First-principles data

Q: What does PBEsol ΔSCF on r2SCAN+rVV10 geometries give for a surface Hf atom (bonded to 3 O, 4 F and H; 2.7 Å below the adsorbate-free surface's top heavy atom) beside intact adsorbed Si2H6 on amorphous HfO2 with 6.7 F per nm² (coverage 0.84 per nm²) (remark: its lab check passed, but had no case like this; one small patch, and a learned potential made the glass; the surface is metastable, as it has a lower form; less sure for a transition metal in a compound)?
A: The ΔBE(Hf 4f7/2) vs. the substrate peak is 0.79 eV.